DFT results

formula; symmetry; functional; energy of mixing from MgCdZn2Te4 and MgCdZn2Se4 in the R3m structure [meV/atom]
Zn4Cd2Mg2Te5Se3; Pm, monoclinic; DFT-HSE06; 11.72